Calculated properties

Task: estimate the transition-state theory on optB88-vdW//r2SCAN+rVV10 (no better than guessing on published processes) result for the initial uptake of tricarbonyl(trimethylenemethane)ruthenium after the inhibitor 1,2,4-triazole (100 Pa; a full layer wherever it stays) on bare TiN(100) versus amorphous SiO2 with 4.1 OH per nm² (precursor at 10 Pa) (remark: r2SCAN+rVV10 missed its lab check on sticking probabilities; first steps on ideal surfaces, not a film's selectivity; one patch of a glass that a learned potential made; the limits are for a further step that takes 1 s or no time; the reference surface relaxed to a lower form; the slab has a lower form; this approach missed its lab check on selectivity; uptake on TiN(100) may be too low).
Answer: lower end of the estimated range of log10 of the TiN(100) versus SiO2 uptake-rate ratio at 250 °C -5.8 and upper limit of lg(R_TiN(100)/R_SiO2) at T = 250 °C -3.6